{"formula": "Ni2HfGe2", "sg": "I4/mmm, no. 139", "xc": "SevenNet-0 (machine-learned potential)", "formation energy [eV per atom]": -0.50}
{"formula": "WMoIrRh", "sg": "Pmmm, no. 47", "xc": "r2SCAN meta-GGA", "lattice constant a [Å]": 3.880, "lattice constant b [Å]": 3.891, "lattice constant c [Å]": 3.891}
{"formula": "ScPd2Zn3", "sg": "P6/mmm", "case": "Pt substituting for Pd, 8.33% Pt", "xc": "GGA-PBEsol", "density of states within about 0.4 eV of the Fermi level [states/eV per atom]": 0.537}
{"formula": "Ni5AlSe2", "sg": "I4/mmm, no. 139", "xc": "r2SCAN+rVV10", "lattice constant a [Å]": 3.545, "lattice constant c [Å]": 18.27, "density [g/cm³]": 6.919, "mean distance to the nearest neighbour [Å]": 2.353, "mean distance from Se to its 4 nearest neighbours [Å]": 2.306}
{"formula": "V", "sg": "Im-3m", "case": "Gd substituting for V, 1 in 32", "xc": "r2SCAN meta-GGA", "remark": "doubtful", "spin polarisation near the Fermi level [%]": -3.04, "net spin moment of the cell [μB]": 9.88, "largest spin moment on one atom [μB]": 7.332}
{"formula": "Hf4Ti3N7", "sg": "R3m", "case": "O substituting for N (site 7 of 7), 14.3% O", "xc": "PBEsol+DMFT", "largest lasting moment of a d shell in the paramagnet [μB]": 0.231, "largest instantaneous moment of a d shell [μB]": 1.500}
{"formula": "NaCr3O8", "sg": "C2/m, no. 12", "xc": "r2SCAN+rVV10", "largest spin moment on one atom [μB]": 2.383}
{"formula": "Mg3ScRu2Ir2Zn4", "sg": "Cm, no. 8", "xc": "r2SCAN meta-GGA", "volume [Å³ per atom]": 14.9}
{"formula": "Al4HfZr2C6", "sg": "R3m, no. 160", "case": "Cd at the Al position (site 2 of 4), 1 in 16", "xc": "GGA-PBEsol", "density of states within about 0.4 eV of the Fermi level [states/eV per atom]": 0.180}
{"formula": "CaPd2Sn", "case": "(001) film, about 11 Å thick (on the ordered crystal's own axes), with Cd for the outermost Ca", "xc": "WC", "work function [eV]": 4.41}
{"formula": "B-Ta2O5", "case": "Ga at the Ta position, 25% Ga", "xc": "mBJ", "calculated widest gap near the Fermi level [eV]": 3.543, "calculated gap between filled and empty levels [eV]": 3.543, "lab value": "undoped Ta2O5 (phase not stated): band gap 4.0 eV"}
{"formula": "Si2Te", "case": "neutral vacant Si site (next to 2 Si and 2 Te) in a sheet, 24-atom cell, Si-rich", "xc": "r2SCAN meta-GGA", "formation energy [eV]": 1.12}
{"formula": "HfNb2Sn (010)", "sg": "P2_1/m, no. 11", "case": "3.6 Å film", "xc": "r2SCAN+D3(BJ)+SOC", "remark": "doubtful: it includes the strain energy of another functional's geometry", "surface energy [J/m²]": 2.28}
{"formula": "Ca4Se3", "sg": "R-3m, no. 166", "xc": "SG4", "density of states within about 0.2 eV of the Fermi level [states/eV per atom]": 0.201}
{"formula": "Ag3Cu4", "sg": "I4/mmm", "case": "(100) surface, 7.1 Å film", "xc": "r2SCAN meta-GGA", "work function [eV]": 4.19}
{"formula": "Nb3In", "sg": "P4/mmm, no. 123", "case": "Sn at the In position, 1 in 8", "xc": "SOGGA11", "substitution energy [eV]": -0.53}
{"formula": "V11Co (001)", "sg": "Immm, no. 71", "case": "18.4 Å film", "xc": "HSE06 hybrid DFT", "work function [eV]": 4.91}
{"formula": "SnGe5Se3S3", "sg": "Cm, no. 8", "xc": "PET-OMat-S (machine-learned potential)", "bulk modulus [GPa]": 34}
{"formula": "Zr4Co7Ge6", "sg": "Im-3m, no. 229", "case": "Ca at the Zr position, 1 in 8", "xc": "r2SCAN meta-GGA", "substitution energy [eV]": 1.19}
{"formula": "MnCu3Al4 (110)", "sg": "P4/mmm, no. 123", "case": "6.2 Å film", "xc": "GGA-PBEsol", "calculated band gap [eV]": 0.00}
{"formula": "rhombohedral Ni3C", "case": "S at the C position, 1 in 8", "xc": "r2SCAN meta-GGA", "lattice constant a [Å]": 4.621, "lattice constant c [Å]": 12.85, "mean distance from the doped site to its 6 nearest neighbours [Å]": 2.063, "change in volume per atom [%]": 3.314}
{"formula": "Li2CdSb (110)", "sg": "Fm-3m, no. 225", "case": "9.5 Å film", "xc": "DFT-LDA", "work function [eV]": 3.59}
{"formula": "chalcopyrite MgGeAs2", "case": "Co at the Ge position, 1 in 10", "xc": "DD-r2SCANH", "remark": "doubtful: the run may have ended in a false, metastable or unconverged electronic or spin state", "calculated widest gap near the Fermi level [eV]": 0.550, "net spin moment of the cell [μB]": 1, "largest spin moment on one atom [μB]": 1.758}
{"formula": "Tl2ZnSnS4", "sg": "C2", "xc": "r2SCAN meta-GGA", "volume [Å³ per atom]": 26.9}